DFT results

r²SCAN run on Ge3SiY4 (No. 25) finished: net magnetic moment = 0.00 μB/atom
r2SCAN+rVV10 run on Hg2Nb5Te2 (No. 139) finished: net magnetic moment = 0.00 μB/atom
r²SCAN run on C2Mo3W (No. 7) finished: net magnetic moment = 0.00 μB/atom
r²SCAN run on AlMoO4Zn (No. 115) finished: net magnetic moment = 0.00 μB/atom